DFT results

| Compound | System | Method | Remark | Result |
|---|---|---|---|---|
| H-terminated Si(100)-(2×1) (one H per dimer atom) | one impact of a neutral 50 eV Ar atom, incident along the normal, on a line that passes 1.92 Å from Si 1.2 Å below the top and 0.14 Å from Si 2.5 Å below the top, slab at 0 K | r2SCAN molecular dynamics | the slab is thin for this impact; one trajectory, not a mean | kinetic energy of the atoms that stay (at the run's end, after 538 fs) 2.74 eV; gain in potential energy (at the run's end, after 538 fs) 13.05 eV; energy carried off by the damping that stands for the surrounding solid (at the run's end, after 538 fs) 10.46 eV |
| bare W(100) | one impact of a neutral 15 eV He atom, incident along the normal, on a line that passes 1.81 Å from W at the top and 1.89 Å from W at the top, slab at 0 K | r2SCAN molecular dynamics | one trajectory, not a mean | kinetic energy of the atoms that stay (at the run's end, after 312 fs) 2.80 eV; gain in potential energy (at the run's end, after 312 fs) 10.47 eV; energy carried off by the damping that stands for the surrounding solid (at the run's end, after 312 fs) 1.82 eV |
| clean Pt(111) surface | one impact of a neutral 6.8 eV Xe atom, incident at 30° from the normal, on a line that passes 0.61 Å from Pt at the top and 0.42 Å from Pt 2.3 Å below the top, slab at 0 K | r2SCAN molecular dynamics | one trajectory, not a mean | kinetic energy of the atoms that stay (at the run's end, after 370 fs) 2.41 eV; gain in potential energy (at the run's end, after 370 fs) 1.42 eV; energy carried off by the damping that stands for the surrounding solid (at the run's end, after 370 fs) 0.89 eV |